Formula & Space group & Case & Theory & Remark & Result \\
\hline
CaMnF6 (calcium manganese fluoride) & C2/m & (0 1 0)-oriented surface, d_slab = 5.7 Å & LDA & doubtful: it includes the strain energy of another functional's geometry & surface energy σ 0.60 J/m^2 \\
CaIrB (calcium iridium boride) & C2/m & (1 0 0)-oriented surface, d_slab = 10.5 Å & HISS & - & electronic density of states near the Fermi level (within about 0.2 eV) 0.240 states/eV per atom \\
Ti7GaN2 & Fm-3m & P substituting for N, 1 in 8 & HSE06 & doubtful: the average over energy may be far from the value at the Fermi level itself, and can even change the other way & electronic density of states near the Fermi level (within about 0.4 eV) 0.659 states/eV per atom \\
Mg2Cd2HgSeTe4 & C2 & - & PBEsol & - & electron band mass 0.09 m₀ \\